DFT results

With PBEsol on HSE06 bands + spin-orbit coupling, we obtain for InGaN2 (space group I-42d) a 300 K electron mobility averaged over x, y and z of 2231 cm²/Vs, an electron mobility (⊥ c, 300 K) of 2290 cm²/Vs, a c-axis electron mobility at 300 K of 2113 cm²/Vs, a direction-averaged hole drift mobility at 300 K of 68.59 cm²/Vs, a μ_h,ab (300 K) of 66.03 cm²/Vs and a mobility of holes in the c direction at 300 K of 73.73 cm²/Vs.
Calculations on ZrSSe (space group P3m1) (+1% biaxial strain in the (0001) plane) with PBEsol on HSE06 bands + spin-orbit coupling yield a 300 K electron mobility averaged over x, y and z of 24.06 cm²/Vs, an electron mobility (strain-plane average, 300 K) of 30.50 cm²/Vs, an out-of-plane electron mobility at 300 K under in-plane strain of 11.17 cm²/Vs, a direction-averaged hole drift mobility at 300 K of 37.14 cm²/Vs, an in-plane averaged hole mobility μ_h (strained plane, T = 300 K) of 28.61 cm²/Vs and a hole mobility perpendicular to the strained plane at 300 K of 54.21 cm²/Vs.